Simulation summary

We ran revTPSS on Ag3In3Bi2 [Pm] (at 1.5 GPa) (remark: doubtful: it relaxed to a cell whose proportions differ from the given one's by over 8%) and found that its density of states within about 0.2 eV of the Fermi level is 0.372 states/eV per atom.